Calculated properties

We ran HISS on hcp cobalt metal [P63/mmc] and found that its net magnetic moment is 2.00 μB per atom. When it is measured, the saturation moment per atom is 1.7 μB (0 K).

We ran PET-MAD-S 1.6 (machine-learned potential) on As4CuHf2 [P-4m2] and found that its volume is 18.3 Å³ per atom.